trigonal Sn4Ti8ON3 (space group P-3m1, no. 164) by r2SCAN → volume-specific absorption cross-section σ_abs/V of a small sphere in H₂O (400–700 nm) 18 μm²/μm³, volume-specific absorption cross-section σ_abs/V of a small sphere in H₂O (700–1350 nm) 5.7 μm²/μm³
orthorhombic Ni3Sc2 (space group Immm, no. 71) by r2SCAN → volume-specific absorption cross-section σ_abs/V of a small sphere in H₂O (400–700 nm) 15 μm²/μm³, volume-specific absorption cross-section σ_abs/V of a small sphere in H₂O (700–1350 nm) 4.7 μm²/μm³
tetragonal MnYbSb2 (space group P4/nmm, no. 129) by r2SCAN → volume-specific absorption cross-section σ_abs/V of a small sphere in H₂O (400–700 nm) 16 μm²/μm³, volume-specific absorption cross-section σ_abs/V of a small sphere in H₂O (700–1350 nm) 6.8 μm²/μm³
PdCu2Ag (space group P4/mmm) by r2SCAN → volume-specific absorption cross-section σ_abs/V of a small sphere in H₂O (400–700 nm) 23 μm²/μm³, volume-specific absorption cross-section σ_abs/V of a small sphere in H₂O (700–1350 nm) 4.8 μm²/μm³
tetragonal Rh2RuTi (space group P4/mmm, no. 123) by r2SCAN → volume-specific absorption cross-section σ_abs/V of a small sphere in H₂O (400–700 nm) 7.0 μm²/μm³, volume-specific absorption cross-section σ_abs/V of a small sphere in H₂O (700–1350 nm) 3.1 μm²/μm³
tetragonal Mn2La2BaO7 (space group I4/mmm, no. 139) by r2SCAN+U → volume-specific absorption cross-section σ_abs/V of a small sphere in H₂O (400–700 nm) 9.3 μm²/μm³, volume-specific absorption cross-section σ_abs/V of a small sphere in H₂O (700–1350 nm) 16 μm²/μm³
Y2RhAl8 (space group P4/mmm) by r2SCAN → volume-specific absorption cross-section σ_abs/V of a small sphere in H₂O (400–700 nm) 12 μm²/μm³, volume-specific absorption cross-section σ_abs/V of a small sphere in H₂O (700–1350 nm) 5.1 μm²/μm³
hexagonal YbC6 (space group P63/mmc, no. 194) by r2SCAN → volume-specific absorption cross-section σ_abs/V of a small sphere in H₂O (400–700 nm) 54 μm²/μm³, volume-specific absorption cross-section σ_abs/V of a small sphere in H₂O (700–1350 nm) 7.8 μm²/μm³
BaSrCu4 (space group Immm) by r2SCAN → volume-specific absorption cross-section σ_abs/V of a small sphere in H₂O (400–700 nm) 23 μm²/μm³, volume-specific absorption cross-section σ_abs/V of a small sphere in H₂O (700–1350 nm) 8.1 μm²/μm³
orthorhombic InAg5Ba6 (space group Immm, no. 71) by r2SCAN → volume-specific absorption cross-section σ_abs/V of a small sphere in H₂O (400–700 nm) 23 μm²/μm³, volume-specific absorption cross-section σ_abs/V of a small sphere in H₂O (700–1350 nm) 14 μm²/μm³
orthorhombic PdMo (space group Pmma, no. 51) by r2SCAN → volume-specific absorption cross-section σ_abs/V of a small sphere in H₂O (400–700 nm) 8.9 μm²/μm³, volume-specific absorption cross-section σ_abs/V of a small sphere in H₂O (700–1350 nm) 3.1 μm²/μm³
cubic AlCr2W (space group Fm-3m, no. 225) by r2SCAN → volume-specific absorption cross-section σ_abs/V of a small sphere in H₂O (400–700 nm) 5.3 μm²/μm³, volume-specific absorption cross-section σ_abs/V of a small sphere in H₂O (700–1350 nm) 3.2 μm²/μm³
tetragonal Ag3Ti4 (space group I4/mmm, no. 139) by r2SCAN → volume-specific absorption cross-section σ_abs/V of a small sphere in H₂O (400–700 nm) 14 μm²/μm³, volume-specific absorption cross-section σ_abs/V of a small sphere in H₂O (700–1350 nm) 4.0 μm²/μm³
hexagonal Ga9Ir2Ca (space group P6/mmm, no. 191) by r2SCAN → volume-specific absorption cross-section σ_abs/V of a small sphere in H₂O (400–700 nm) 8.6 μm²/μm³, volume-specific absorption cross-section σ_abs/V of a small sphere in H₂O (700–1350 nm) 2.6 μm²/μm³
tetragonal AuAsTe2 (space group P4/mmm, no. 123) by r2SCAN+rVV10 → volume-specific absorption cross-section σ_abs/V of a small sphere in H₂O (400–700 nm) 9.9 μm²/μm³, volume-specific absorption cross-section σ_abs/V of a small sphere in H₂O (700–1350 nm) 1.0 μm²/μm³
hexagonal Ta5N6 (space group P63/mcm, no. 193) by r2SCAN → volume-specific absorption cross-section σ_abs/V of a small sphere in H₂O (400–700 nm) 14 μm²/μm³, volume-specific absorption cross-section σ_abs/V of a small sphere in H₂O (700–1350 nm) 4.4 μm²/μm³
cubic Ni4ScY (space group F-43m, no. 216) by r2SCAN → volume-specific absorption cross-section σ_abs/V of a small sphere in H₂O (400–700 nm) 16 μm²/μm³, volume-specific absorption cross-section σ_abs/V of a small sphere in H₂O (700–1350 nm) 3.7 μm²/μm³
tetragonal Ga2PtRhCa (space group P4/nmm, no. 129) by r2SCAN → volume-specific absorption cross-section σ_abs/V of a small sphere in H₂O (400–700 nm) 22 μm²/μm³, volume-specific absorption cross-section σ_abs/V of a small sphere in H₂O (700–1350 nm) 5.2 μm²/μm³
Sc2Rh3Ir3 (space group Pmmm) by r2SCAN → volume-specific absorption cross-section σ_abs/V of a small sphere in H₂O (400–700 nm) 14 μm²/μm³, volume-specific absorption cross-section σ_abs/V of a small sphere in H₂O (700–1350 nm) 2.2 μm²/μm³
tetragonal ZnZrSc4 (space group P4/mmm, no. 123) by r2SCAN → volume-specific absorption cross-section σ_abs/V of a small sphere in H₂O (400–700 nm) 22 μm²/μm³, volume-specific absorption cross-section σ_abs/V of a small sphere in H₂O (700–1350 nm) 6.0 μm²/μm³
monoclinic ZnRuLa4 (space group C2/c, no. 15) by r2SCAN → volume-specific absorption cross-section σ_abs/V of a small sphere in H₂O (400–700 nm) 18 μm²/μm³, volume-specific absorption cross-section σ_abs/V of a small sphere in H₂O (700–1350 nm) 6.5 μm²/μm³
YTaFe2 (space group P4/mmm) by r2SCAN → volume-specific absorption cross-section σ_abs/V of a small sphere in H₂O (400–700 nm) 14 μm²/μm³, volume-specific absorption cross-section σ_abs/V of a small sphere in H₂O (700–1350 nm) 5.8 μm²/μm³
tetragonal SnIn2Pt9 (space group P4/mmm, no. 123) by r2SCAN → volume-specific absorption cross-section σ_abs/V of a small sphere in H₂O (400–700 nm) 11 μm²/μm³, volume-specific absorption cross-section σ_abs/V of a small sphere in H₂O (700–1350 nm) 2.7 μm²/μm³
hexagonal IrCr3Hf2 (space group P63/mmc, no. 194) by r2SCAN → volume-specific absorption cross-section σ_abs/V of a small sphere in H₂O (400–700 nm) 11 μm²/μm³, volume-specific absorption cross-section σ_abs/V of a small sphere in H₂O (700–1350 nm) 3.8 μm²/μm³
monoclinic NiNTe (space group P21/c, no. 14) by r2SCAN+rVV10 → volume-specific absorption cross-section σ_abs/V of a small sphere in H₂O (400–700 nm) 29 μm²/μm³, volume-specific absorption cross-section σ_abs/V of a small sphere in H₂O (700–1350 nm) 7.1 μm²/μm³
tetragonal AgPdTi (space group I4mm, no. 107) by r2SCAN → volume-specific absorption cross-section σ_abs/V of a small sphere in H₂O (400–700 nm) 12 μm²/μm³, volume-specific absorption cross-section σ_abs/V of a small sphere in H₂O (700–1350 nm) 4.9 μm²/μm³
trigonal Ga6Ta10C (space group P-31m, no. 162) by r2SCAN → volume-specific absorption cross-section σ_abs/V of a small sphere in H₂O (400–700 nm) 12 μm²/μm³, volume-specific absorption cross-section σ_abs/V of a small sphere in H₂O (700–1350 nm) 4.9 μm²/μm³
cubic NbRaO3 (space group Pm-3m, no. 221) by r2SCAN → volume-specific absorption cross-section σ_abs/V of a small sphere in H₂O (400–700 nm) 3.9 μm²/μm³, volume-specific absorption cross-section σ_abs/V of a small sphere in H₂O (700–1350 nm) 52 μm²/μm³
orthorhombic Rh3B2 (space group Fdd2, no. 43) by r2SCAN → volume-specific absorption cross-section σ_abs/V of a small sphere in H₂O (400–700 nm) 18 μm²/μm³, volume-specific absorption cross-section σ_abs/V of a small sphere in H₂O (700–1350 nm) 5.7 μm²/μm³
monoclinic WSe2 (space group C2/m, no. 12) by r2SCAN+rVV10 → volume-specific absorption cross-section σ_abs/V of a small sphere in H₂O (400–700 nm) 6.8 μm²/μm³, volume-specific absorption cross-section σ_abs/V of a small sphere in H₂O (700–1350 nm) 4.8 μm²/μm³
cubic Zn16Cu7Sc6 (space group Fm-3m, no. 225) by r2SCAN → volume-specific absorption cross-section σ_abs/V of a small sphere in H₂O (400–700 nm) 22 μm²/μm³, volume-specific absorption cross-section σ_abs/V of a small sphere in H₂O (700–1350 nm) 3.8 μm²/μm³
tetragonal Mg6SrSi2 (space group P4/mmm, no. 123) by r2SCAN → volume-specific absorption cross-section σ_abs/V of a small sphere in H₂O (400–700 nm) 13 μm²/μm³, volume-specific absorption cross-section σ_abs/V of a small sphere in H₂O (700–1350 nm) 4.9 μm²/μm³